[LAK] TaRh [Cmmm]: average Fermi velocity = 4.652 10⁵ m/s
[LDA (VWN)] CaNiO2 [P4/mmm] (remark: doubtful): average Fermi velocity = 2.305 10⁵ m/s, maximum spin magnetic moment on a single atom = 0.342 μB
[OFR2] L12 Ni3Sn, biaxially strained by +0.5% in the (001) plane: average Fermi velocity = 1.471 10⁵ m/s, energy relative to the unstrained structure = 0.410 meV/atom, average in-plane stress (tensile positive) = 1.337 GPa
[v2-sregTM] FeIrCuZn [F-43m]: average Fermi velocity = 3.343 10⁵ m/s, near-E_F spin polarization = -53.63 %, maximum spin magnetic moment on a single atom = 2.872 μB
[r²SCAN] AgZnIn2 [R-3m], +2.4% biaxial strain in the (0001) plane (remark: doubtful): average Fermi velocity = 9.838 10⁵ m/s
[GGA-PBEsol] RuNi3 [Pm-3m] (remark: doubtful): average Fermi velocity = 2.421 10⁵ m/s
[GGA-PBEsol] TaCo [Pm-3m], (001)-plane biaxial strain: -3%, cell clamped out of plane (remark: not the ground state): average Fermi velocity = 3.754 10⁵ m/s, maximum spin magnetic moment on a single atom = 0.000 μB, average in-plane stress (tensile positive) = -11.56 GPa
[SCAN] HfWB2 [Amm2] (remark: doubtful): average Fermi velocity = 4.978 10⁵ m/s
[HSEsol] MgSc2Rh [P4/mmm], lattice parameters set to MgSc2Co values (remark: doubtful): average Fermi velocity = 5.926 10⁵ m/s
[AM05] TiIr [Pm-3m], P = 4 GPa (remark: doubtful): average Fermi velocity = 2.976 10⁵ m/s
[GGA-PBEsol] PbGa2 [I4/mmm] (remark: doubtful): average Fermi velocity = 13.03 10⁵ m/s
[rev-vdW-DF2] PbSiC2 [Pmm2], on the lattice of SnSiC2 (remark: doubtful): average Fermi velocity = 7.199 10⁵ m/s
[GGA-PBEsol] PdCu [Pmmn], lattice parameters set to PdAg values: average Fermi velocity = 3.454 10⁵ m/s, arithmetic mean of the Voigt and Reuss shear moduli = 26.51 GPa, modulus of elasticity (Hill average) = 69.89 GPa, VRH Poisson's ratio = 0.318, polycrystalline longitudinal sound velocity = 3.304 km/s, polycrystalline transverse sound velocity = 1.707 km/s
[rSCAN] NbPdAg [I4mm], lattice parameters set to ZrPdAg values: average Fermi velocity = 1.694 10⁵ m/s
[r²SCAN] Co2CuIn [P4/mmm] (remark: doubtful): average Fermi velocity = 3.853 10⁵ m/s
[LDA] hcp magnesium metal: average Fermi velocity = 10.49 10⁵ m/s